B19 TiAu martensite (100), film thickness 18.4 Å | DFT-HSE06 (remark: doubtful: it includes the strain energy of another functional's geometry) | surface energy 1.60 J/m²
Mg5Zn (space group R32), (10-10) surface, 6.2 Å film | DFT-HSE06 (remark: doubtful: it includes the strain energy of another functional's geometry) | surface energy 0.76 J/m²